Simulation summary

formula; space group; system; method; ΔEf [eV/atom]
CdAlSbTe; R3m; no spin; HSE06; -0.41